Simulation summary

CaAu$_{4}$In (Cmmm) was studied in r²SCAN, where its (ρλ)_max (worst transport axis) equals 15.9 ×10⁻¹⁶ Ω m².
Sc$_{7}$C$_{5}$ (C2/m) was studied in r²SCAN, where its (ρλ)_max (worst transport axis) equals 53.0 ×10⁻¹⁶ Ω m².